First-principles data

1. NbCu2 (P6/mmm): PBEsol+DMFT largest long-lived d-shell local moment in the paramagnetic state 0.058 Bohr magnetons, largest instantaneous d-electron local moment 1.757 Bohr magnetons, quasi-particle mass in units of the bare band mass 1.092